First-principles data

Q: What does RPBE on rescaled r2SCAN geometries give for He bound to the Ta vacancy in tantalum mononitride (space group P-62m) (the lowest of the inequivalent Ta sites, He next to 6 N and 2 Ta, including the vacancy's formation, He taken from He gas, removed Ta referred to the pure element) (remark: not checked against measurements)?
A: The solution energy without ZPE correction is 3.61 eV and the dissolution energy with r2SCAN zero-point correction is 3.71 eV.

Task: estimate the DFT-HSE06 result for the Na(Mg)–Li(Mg) pair in periclase (magnesia) (in its lowest form at each charge) (remark: the pair may not be bound; not checked against measurements).
Answer: ε(−2/−1) − Ev 1.02 eV, ∂(ε(-1/-2) − E_VBM)/∂P 9 meV/GPa and linear pressure coefficient of E_CBM − ε(-1/-2) 56 meV/GPa

Task: estimate the r2SCAN with HSE06 band edges result for the Se(O) defect in ordered Hf0.5Zr0.5O2 (space group P-1) (an ordered alloy, on the 2i site with 1 Hf + 2 Zr + 1 O neighbours at a mean 2.20 Å) (remark: such peaks were too low in GaN).
Answer: emission peak energy for radiative electron capture in charge state +2 0.91 eV

Q: What does DFT-r2SCAN give for Fe migration by the vacancy mechanism in Ni2Al3 (space group P-3m1) (on Ni's site, paired with a vacancy of Ni) (remark: this method missed its lab check; the whole cell distorts, so it may depend on the cell's size)?
A: The diffusion activation energy at constant vacancy concentration is 2.36 eV.

Q: What does DFT-r2SCAN give for Pt migration by the vacancy mechanism in NbAl3 (space group I4/mmm) (on Al's site, paired with a vacancy of Al)?
A: The net atomic charge of Pt from Bader analysis, lowest-energy state is -3.10 e, the magnetic moment of the platinum atom in the minimum-energy configuration is 0 Bohr magnetons, the relaxation volume in the lowest-energy state is -1.1 Å^3, the d_min(Pt-Al) in the lowest-energy configuration is 2.64 Å and the d_min(Pt-Nb) in the lowest-energy configuration is 2.94 Å.

Task: estimate the RPBE ΔSCF on r2SCAN+rVV10 geometries result for a C atom (in CO; bonded to O, and to Ti of the surface) of the adsorbed product of the step W(CO)6 → W(CO)5* + CO* on bare TiN(100) (coverage 0.86 per nm²) (remark: its lab check passed, but had no case like this; the program warned about the relaxation's electronic state; the product may have lower forms).
Answer: C 1s binding energy (referenced to the Fermi level, calibrated to one measured line) 285.70 eV

Q: What does LAK on r2SCAN geometries give for wurtzite CdSe (P6₃mc) containing 1.1×10²¹ cm⁻³ of Al on the Cd site (6.25% substitution) (periodic array of neutral dopants, at the undoped r2SCAN+rVV10 lattice, no spin-orbit coupling) (remark: not checked against measurements)?
A: The free electrons per dopant is 1.

Q: What does harmonic transition-state theory on rev-vdW-DF2 give for detachment of the C(CHCH3)CHCHCHCHCH ring from Ru(cyclo[C(CHCH3)CHCHCHCHCH])(CH2CHCHCH2)* on Ru(0001), with the ring and Ru(CH2CHCHCH2) both remaining adsorbed (remark: this method missed its lab check on barriers; an adsorbate's ring lies on the surface, and has nearly left its metal; the saddle has no imaginary mode on a rigid slab; the barrier may be too low, as DFT didn't follow the whole path)?
A: The log10 of the forward rate coefficient in s⁻¹ at 200 °C is 8.2, the log10 of the forward rate coefficient in s⁻¹ at 300 °C is 9.1 and the log10 of the forward rate coefficient in s⁻¹ at 400 °C is 9.7.

Q: What does TASK on r2SCAN geometries give for Si-substituted GaSb (F-43m, Ga-site dopant fraction 6.25%, dopant concentration 1.1×10²¹ cm⁻³) (periodic array of neutral dopants, at the undoped r2SCAN+rVV10 lattice, no spin-orbit coupling) (remark: the same calculation in HSE06 missed its lab check)?
A: The Burstein–Moss shift of the undoped host at the same electron concentration in the rigid-band approximation is 0.775 eV, the optical effective mass for the same electron doping modeled by a rigid Fermi-level shift in the undoped host is 0.204 m_0 and the unscreened plasma frequency ħω_p (rigid-band model of the undoped host, same electron density) is 2.73 eV.

Q: What does DFT-r2SCAN give for a Ga atom (bonded to 5 O; 2.98 Å from the defect) at interstitial H (charge -1; as H on metal; nearest metals Ga at 1.6 Å, In at 2.1 Å, Ga at 3.0 Å, Ga at 3.1 Å and Ga at 3.4 Å) in non-crystalline In-Ga oxide of metal composition In:Ga = 2:1 (remark: such values missed their lab check; a learned potential made the glass; usually not the lowest form at this charge)?
A: The ⁷¹Ga quadrupolar coupling constant C_Q is 11.2 MHz and the EFG asymmetry parameter η is 0.61.

Task: estimate the RPBE result for Ta diffusion along the Mo(110)/Ti-terminated TiN(111) coincidence interface (matched at 14:13 surface cells, rotated by 0.8°, TiN strained by 0.2% and -2.7%) (remark: the same calculation in r2SCAN missed its lab check; an idealized interface).
Answer: Ea along [-111], with any defect formation energy included 4.06 eV, Ea along [1-12], with any defect formation energy included 4.06 eV, activation energy in the easiest direction minus the bulk value 0.03 eV and activation energy in the easiest direction minus the bulk value, plus the segregation energy 0.12 eV

Q: What does HSE06 on r2SCAN geometries give for an In atom (with a share of the trapped electrons; neighbours O at 2.13, 2.16 and 2.22 Å; nearest metal In at 3.09 Å; 1.66 Å from the defect) at an O vacancy (charge 0; the missing O was bonded to 2 In and 2 Zn; nearest metals In at 1.7 Å, In at 2.0 Å, Zn at 2.1 Å, Zn at 2.5 Å and In at 3.6 Å) in non-crystalline In-Zn oxide of metal composition In:Zn = 1:1 (remark: such values missed their lab check, which had only other elements; a learned potential made the glass; the sign means little, as η is near 1)?
A: The C_Q (e²qQ/h) of ¹¹⁵In is -206 MHz and the EFG asymmetry parameter η is 0.90.